First-principles data

BCl3 (100 °C)
functional: B3LYP-D3(BJ) energies with OrbMol vibrations in transition-state theory
common logarithm of the selectivity for the oxide surface: -4.95